We ran MACE-MPA-0 (machine-learned potential) on Ta3GeO8 (I-42m) (remark: without LO-TO splitting) and found that its highest phonon wavenumber at q = 0 (without LO–TO splitting) is 729 cm⁻¹.
When Ag2LiNaSe2 (P4mm, tetragonal) is calculated with PET-OMat-S (machine-learned potential) (remark: without LO-TO splitting), the highest phonon wavenumber at q = 0 (without LO–TO splitting) is 197 cm⁻¹.
We ran PET-OMat-S (machine-learned potential) on Pb4S2SeTe (Cmmm, orthorhombic) (remark: without LO-TO splitting) and found that its highest phonon wavenumber at q = 0 (without LO–TO splitting) is 184 cm⁻¹.
When WMoN2 (P63/mmc) is calculated with PET-OMat-S (machine-learned potential) (remark: without LO-TO splitting), the highest phonon wavenumber at q = 0 (without LO–TO splitting) is 631 cm⁻¹.
We ran GGA-PBEsol on D022 TaAl3 (I4/mmm) (+2% uniaxial strain along [110], other dimensions held) (remark: without LO-TO splitting) and found that its highest phonon wavenumber at q = 0 (without LO–TO splitting) is 362 cm⁻¹.
We ran GFN1-xTB (tight binding) on GeSi2 (C2/m, monoclinic) (uniaxial ε_[100] = +3.6%, ε⊥ = 0) (remark: without LO-TO splitting) and found that its highest phonon wavenumber at q = 0 (without LO–TO splitting) is 409 cm⁻¹.
When RuW (P-6m2, hexagonal) is calculated with GGA-PBEsol (remark: without LO-TO splitting), the highest phonon wavenumber at q = 0 (without LO–TO splitting) is 168 cm⁻¹.
We ran MACE-MPA-0 (machine-learned potential) on Ta2ZrHfSi4 (Pmm2, orthorhombic) (remark: without LO-TO splitting) and found that its highest phonon wavenumber at q = 0 (without LO–TO splitting) is 373 cm⁻¹.
We ran PET-OMAD-S (machine-learned potential) on Ta3ZrSi4 (Pmm2, orthorhombic) (remark: without LO-TO splitting) and found that its highest phonon wavenumber at q = 0 (without LO–TO splitting) is 417 cm⁻¹.
When AlGaCu2O4 (P-3m1, trigonal) is calculated with SevenNet-l3i5+D3(BJ) (machine-learned potential) (remark: without LO-TO splitting), the highest phonon wavenumber at q = 0 (without LO–TO splitting) is 783 cm⁻¹.
We ran GGA-PBEsol on Cs3BrI2 (P4/mmm) (remark: without LO-TO splitting) and found that its highest phonon wavenumber at q = 0 (without LO–TO splitting) is 88 cm⁻¹.
When Ge4Sn2S4TeSe (Amm2, orthorhombic) is calculated with PET-OMAD-S (machine-learned potential) (remark: without LO-TO splitting), the highest phonon wavenumber at q = 0 (without LO–TO splitting) is 219 cm⁻¹.
When AlGaIn4As6 (P3m1, trigonal) is calculated with GFN1-xTB (tight binding) (remark: without LO-TO splitting), the highest phonon wavenumber at q = 0 (without LO–TO splitting) is 323 cm⁻¹.
We ran DFT-LDA on In2SeS (R3m) (+1.5% uniaxial strain along [0001], other dimensions held) (remark: without LO-TO splitting) and found that its highest phonon wavenumber at q = 0 (without LO–TO splitting) is 271 cm⁻¹.
We ran PET-MAD-S 1.6+D3(BJ) (machine-learned potential) on AsSbSTe2 (R3m, rhombohedral) (remark: without LO-TO splitting) and found that its highest phonon wavenumber at q = 0 (without LO–TO splitting) is 217 cm⁻¹.
We ran GGA-PBE on TiZrPb2O6 (Pmm2, orthorhombic) (remark: without LO-TO splitting) and found that its highest phonon wavenumber at q = 0 (without LO–TO splitting) is 729 cm⁻¹.